Computed values

MgCoP4O12 (C2/c); r2SCAN+U; mean Bader basin volume V_Bader of Mg: 4.7 Å^3; mean Bader basin volume V_Bader of Co: 9.1 Å^3; mean Bader basin volume V_Bader of P: 2.8 Å^3; mean Bader basin volume V_Bader of O: 15.6 Å^3